* NiFeCaSi2 in F222: hybrid DFT (HSE06) calculated band gap 0.00 eV
* Zn7Ru in Fm-3m: hybrid DFT (HSE06) calculated band gap 0.00 eV
* AlZnCoRh in F-43m: hybrid DFT (HSE06) (remark: doubtful: it includes the strain energy of another functional's geometry) formation energy -0.53 eV per atom
* GaRe5 in Cmmm: WC density of states within about 0.2 eV of the Fermi level 0.954 states/eV per atom